{"formula": "Rb6Tl3AsP2", "sg": "C2", "xc": "r2SCAN", "remark": "doubtful", "electron effective mass m* [m₀]": 0.87}
{"formula": "Sb4Se5S", "case": "sheet", "xc": "LDA", "electron effective mass m* [m₀]": 0.14}
{"formula": "HfPtS3Se", "sg": "Pm", "case": "sheet, thickness of 2 layers", "xc": "HSE06+D3", "electron effective mass m* [m₀]": 0.37}
{"formula": "Cs3KNa2As2", "sg": "C2/m", "xc": "r2SCAN", "electron effective mass m* [m₀]": 0.16}
{"formula": "In2SeS", "sg": "P63mc", "case": "sheet, 1 layer", "xc": "LDA", "electron effective mass m* [m₀]": 0.19}
{"formula": "Hf2FePtSb2", "sg": "I-42d", "xc": "r2SCAN", "remark": "doubtful", "electron effective mass m* [m₀]": 2.52}
{"formula": "NbVO5", "sg": "P4/nmm", "xc": "LDA", "remark": "doubtful", "electron effective mass m* [m₀]": 0.91}
{"formula": "BaAlNbO5", "sg": "C2/c", "xc": "r2SCAN", "remark": "doubtful", "electron effective mass m* [m₀]": 1.57}
{"formula": "CuAuB2S4", "sg": "P1", "xc": "WC", "remark": "doubtful", "electron effective mass m* [m₀]": 0.71}
{"formula": "K2TeI2Br2", "sg": "Fmmm", "xc": "AM05", "electron effective mass m* [m₀]": 0.46}
{"formula": "HfS2", "sg": "R-3m", "xc": "LDA", "electron effective mass m* [m₀]": 0.51}
{"formula": "Li4Si2SeS5", "sg": "Cm", "xc": "HSE06", "electron effective mass m* [m₀]": 0.57}
{"formula": "Cs5H4Br", "sg": "C2/m", "xc": "BEEF-vdW", "remark": "doubtful", "electron effective mass m* [m₀]": 1.23}
{"formula": "Cs6Ag3AuI2", "sg": "C2", "xc": "HSE06", "remark": "doubtful", "electron effective mass m* [m₀]": 0.72}
{"formula": "MgCdS2", "sg": "Cm", "xc": "LDA", "electron effective mass m* [m₀]": 0.19}
{"formula": "BaSr2Te3", "sg": "C2/c", "xc": "GAM", "remark": "doubtful", "electron effective mass m* [m₀]": 0.41}
{"formula": "AlIn5Ga6O18", "sg": "P1", "xc": "r2SCAN", "electron effective mass m* [m₀]": 0.35}
{"formula": "LaLuO3", "sg": "C2/m", "xc": "PBEsol", "electron effective mass m* [m₀]": 1.21}
{"formula": "InGaS2", "sg": "Cm", "xc": "r2SCAN+D3(BJ)", "remark": "doubtful: it relaxed to a cell whose proportions differ from the given one's by over 8%", "electron effective mass m* [m₀]": 0.31}
{"formula": "NaLi5O6", "sg": "R32", "xc": "r2SCAN", "electron effective mass m* [m₀]": 0.70}
{"formula": "AcScTeO6", "sg": "P312", "xc": "EV93", "electron effective mass m* [m₀]": 0.62}
{"formula": "K2SnBr4", "sg": "C2/m", "xc": "PBEsol", "electron effective mass m* [m₀]": 0.59}
{"formula": "Na3YCl6", "sg": "R-3", "xc": "WC", "remark": "doubtful", "electron effective mass m* [m₀]": 2.68}
{"formula": "Cs2CdNiF6", "sg": "Fm-3m", "xc": "r2SCAN", "remark": "not the ground state", "electron effective mass m* [m₀]": 1.37}